Simulation summary

Within DFT-PBEsol, ordered Ba0.75Sr0.25C2 (No. 5) is found to have a mean electronic relative permittivity of 3.748 and a long-wavelength refractive index (mean over directions) of 1.936.
Within SevenNet-l3i5 (machine-learned potential), Ba3Hf3Sb2P4 (P-1) is found to have a volume of 27 Å³/atom.
Within DFT-PBEsol, HfAlB4 (P6/mmm) (2 + 2 superlattice) is found to have a density of states within about 0.4 eV of the Fermi level of 0.166 states/eV per atom.
ordered AlAs0.5Sb0.5 (No. 115) (biaxially strained by -1.2% in the (001) plane) was studied in DFT-r2SCAN (remark: without LO-TO splitting), where its highest zone-center phonon frequency equals 372 cm-1.
ordered Zr0.25Ti0.25Hf0.5O2 (No. 71) was studied in PET-OMAD-S (machine-learned potential), where its volume equals 12 Å³/atom.
Within HSE12+SOC, ordered In0.75Al0.25Sb0.25As0.75 (No. 25) (constrained to the In3AlSbP3 lattice) is found to have a calculated smallest direct gap of 1.230 eV.
ordered Ba0.5Sr0.5 (No. 221) was studied in MS1, where its volume equals 62 Å³/atom.
Within PET-OMat-S (machine-learned potential), AlPO4 (No. 4) (biaxially strained by +1.2% in the (001) plane) (remark: without LO-TO splitting) is found to have a highest zone-center phonon frequency of 1239 cm-1.
Within DFT (LDA), Sc2In2O (R-3m) is found to have a density of states within about 0.2 eV of the Fermi level of 0.437 states/eV per atom.
Within DFT-HSE06, La3P2Se (Immm) is found to have a volume of 28 Å³/atom.
CuNa4RbO2Se (No. 123) (constrained to the KNa4CuO2Se lattice) was studied in DFT-PBEsol (remark: without LO-TO splitting), where its highest zone-center phonon frequency equals 692 cm-1.
Within optB88-vdW, PtCoLaAs2 (No. 119) is found to have a net magnetic moment of 0.3 μB/atom.